Simulation summary

r2SCAN on r2SCAN+rVV10 geometries predicts that the reaction Si-O + HBr → Si-Br + H-O of one molecule with one Si-O bond in organosilicate glass (SiCOH) with one methyl group to three Si (modelled as Si30C10O55H30) (at one 1.65 Å bond picked for a low transition state, with the attacked Si bonded to 3 O and 1 C, and the leaving O to 2 Si at an angle of 122° to the bond) (remark: not checked against measurements; the glass is a bond-switching model) has an insertion energy of the intact molecule from the gas phase to a site beside the bond in the empty glass of -0.22 eV.